Q: What does PBEsol give for SrNiSn3 in I4mm?
A: The ΔHf is -0.50 eV atom⁻¹.

Task: estimate the r²SCAN+D3(BJ) result for a (1 0 1) slab of YGeS in P4/nmm (film 10.3 angstroms in thickness) (remark: doubtful).
Answer: density of states within about 0.2 eV of the Fermi energy 0.198 states/eV per atom

Q: What does r²SCAN+D3(BJ) give for a 2D sheet of MgI2 in R-3m (layer count 3)?
A: The E_vac − E_VBM is 6.71 eV.

Q: What does HSE06 give for SrAgVTe3 in P21/m?
A: The density of states within about 0.4 eV of the Fermi energy is 0.072 states/eV per atom, the spin polarisation in the vicinity of the Fermi level is 86.98 % and the maximum site-projected spin moment is 2.217 μB.

Task: estimate the r2SCAN result for a (1 0 0) slab of V3Ga2 in P4/mbm (film 13.0 angstroms in thickness).
Answer: surface energy per unit area 2.58 J/m^2

Task: estimate the HSE06 result for S_Cl in trigonal Na3InCl6 (1 out of 24).
Answer: energy of substitution 2.83 eV

Task: estimate the PBEsol result for MgPb3TeS2Se in P1.
Answer: mean Te–neighbor distance (6 nearest neighbors) 3.069 angstrom

Q: What does MACE-MPA-0 (machine-learned potential) give for Se_S in KNaS in Pnma (1 out of 8)?
A: The energy of substitution is -0.03 eV.

Task: estimate the r2SCAN result for Y3Al in Pm-3m.
Answer: volume per atom 27.4 Å3/atom

Task: estimate the BEEF-vdW result for a (110) slab of Ni4Zn (~12 Å thick ({210} of the parent cubic lattice), outermost Ni replaced by Pt).
Answer: total magnetic moment per atom 0.28 μB/atom

Q: What does HSE06 give for Al_Mn in MnCrF5 in C2/c (1 out of 4) (remark: doubtful)?
A: The calculated largest spacing between adjacent energy levels near the Fermi level is 1.644 eV.

Task: estimate the optB88-vdW result for a (0 1 0) slab of Sc6Au5Ga in Cmmm (film 21.4 angstroms in thickness) (remark: doubtful: it includes the strain energy of another functional's geometry).
Answer: surface energy per unit area 1.41 J/m^2